compound  symmetry  theory  result
LiAgAl  P3m1  DFT-r2SCAN  unscreened Drude plasma energy 6.28 eV; minimum Drude plasma frequency over polarization directions 5.11 eV; ħω of the lowest plasmon 10.91 eV; plasmonic figure of merit −ε′/ε″ at 633 nm 0.03; total solar absorptance of an opaque surface 36 %; visible transmittance T_vis at a film thickness of 10 nm 23 %
Y3Ni4B4C3  I4/mmm  DFT-r2SCAN  unscreened Drude plasma energy 3.21 eV; minimum Drude plasma frequency over polarization directions 2.62 eV; ħω of the lowest plasmon 18.90 eV; total solar absorptance of an opaque surface 48 %; visible transmittance T_vis at a film thickness of 10 nm 24 %; spectral width of the indefinite-permittivity range 0.00 eV
GaMoVC  P6_3mc  DFT-r2SCAN  unscreened Drude plasma energy 3.93 eV; minimum Drude plasma frequency over polarization directions 1.71 eV; ħω of the lowest plasmon 20.12 eV; total solar absorptance of an opaque surface 47 %; visible transmittance T_vis at a film thickness of 10 nm 23 %; spectral width of the indefinite-permittivity range 0.00 eV
Au2AgMg3  P4/mmm  DFT-r2SCAN  unscreened Drude plasma energy 8.14 eV; minimum Drude plasma frequency over polarization directions 7.89 eV; ħω of the lowest plasmon 7.82 eV; plasmonic figure of merit −ε′/ε″ at 633 nm 1.7; total solar absorptance of an opaque surface 15 %; visible transmittance T_vis at a film thickness of 10 nm 23 %
InPd3Hf8  P4/mmm  DFT-r2SCAN  unscreened Drude plasma energy 3.68 eV; minimum Drude plasma frequency over polarization directions 2.83 eV; ħω of the lowest plasmon 13.11 eV; plasmonic figure of merit −ε′/ε″ at 633 nm 0.04; total solar absorptance of an opaque surface 43 %; visible transmittance T_vis at a film thickness of 10 nm 20 %
CuNaSe3  C2/c  DFT-r2SCAN  unscreened Drude plasma energy 3.35 eV; minimum Drude plasma frequency over polarization directions 1.59 eV; ħω of the lowest plasmon 15.59 eV; plasmonic figure of merit −ε′/ε″ at 633 nm 0.26; total solar absorptance of an opaque surface 59 %; visible transmittance T_vis at a film thickness of 10 nm 57 %
ordered Nb2W2.5Mo0.5  P4/mmm  DFT-r2SCAN  unscreened Drude plasma energy 7.40 eV; minimum Drude plasma frequency over polarization directions 6.86 eV; ħω of the lowest plasmon 14.61 eV; plasmonic figure of merit −ε′/ε″ at 633 nm 0.15; total solar absorptance of an opaque surface 34 %; visible transmittance T_vis at a film thickness of 10 nm 19 %
Pd2BaSi  P6_3/mmc  DFT-r2SCAN  unscreened Drude plasma energy 5.75 eV; minimum Drude plasma frequency over polarization directions 1.24 eV; ħω of the lowest plasmon 10.78 eV; plasmonic figure of merit −ε′/ε″ at 633 nm 0.35; total solar absorptance of an opaque surface 39 %; visible transmittance T_vis at a film thickness of 10 nm 44 %
MgSb3  Cmcm  r2SCAN+rVV10  unscreened Drude plasma energy 4.34 eV; minimum Drude plasma frequency over polarization directions 2.78 eV; ħω of the lowest plasmon 14.93 eV; plasmonic figure of merit −ε′/ε″ at 633 nm 0.35; total solar absorptance of an opaque surface 37 %; visible transmittance T_vis at a film thickness of 10 nm 19 %
Ga4Zn7Sr3  C2/m  DFT-r2SCAN  unscreened Drude plasma energy 4.19 eV; minimum Drude plasma frequency over polarization directions 3.83 eV; ħω of the lowest plasmon 11.94 eV; plasmonic figure of merit −ε′/ε″ at 633 nm 0.45; total solar absorptance of an opaque surface 34 %; visible transmittance T_vis at a film thickness of 10 nm 20 %
Zn3Pt2NiZr3  P-62m  DFT-r2SCAN  unscreened Drude plasma energy 3.66 eV; minimum Drude plasma frequency over polarization directions 2.90 eV; ħω of the lowest plasmon 14.52 eV; plasmonic figure of merit −ε′/ε″ at 633 nm 0.06; total solar absorptance of an opaque surface 40 %; visible transmittance T_vis at a film thickness of 10 nm 19 %
Rh3TmC  Pm-3m  DFT-r2SCAN  unscreened Drude plasma energy 1.79 eV; ħω of the lowest plasmon 12.06 eV; total solar absorptance of an opaque surface 47 %; visible transmittance T_vis at a film thickness of 10 nm 16 %; avg. Im ε_inter for λ from 800 to 2500 nm 26
Ti2PdAl  Cmmm  DFT-r2SCAN  unscreened Drude plasma energy 3.67 eV; minimum Drude plasma frequency over polarization directions 2.84 eV; ħω of the lowest plasmon 15.71 eV; plasmonic figure of merit −ε′/ε″ at 633 nm 0.16; total solar absorptance of an opaque surface 40 %; visible transmittance T_vis at a film thickness of 10 nm 26 %
V2FeRh3  Cmmm  DFT-r2SCAN  unscreened Drude plasma energy 4.92 eV; minimum Drude plasma frequency over polarization directions 4.55 eV; ħω of the lowest plasmon 10.27 eV; plasmonic figure of merit −ε′/ε″ at 633 nm 0.06; total solar absorptance of an opaque surface 34 %; visible transmittance T_vis at a film thickness of 10 nm 10 %
Al8MoZr3  R3m  DFT-r2SCAN  unscreened Drude plasma energy 3.04 eV; ħω of the lowest plasmon 16.93 eV; total solar absorptance of an opaque surface 44 %; visible transmittance T_vis at a film thickness of 10 nm 19 %; spectral width of the indefinite-permittivity range 0.00 eV; avg. Im ε_inter for λ from 800 to 2500 nm 38
InYLa  I4mm  DFT-r2SCAN  unscreened Drude plasma energy 2.70 eV; minimum Drude plasma frequency over polarization directions 1.16 eV; ħω of the lowest plasmon 11.74 eV; plasmonic figure of merit −ε′/ε″ at 633 nm 0.03; total solar absorptance of an opaque surface 43 %; visible transmittance T_vis at a film thickness of 10 nm 23 %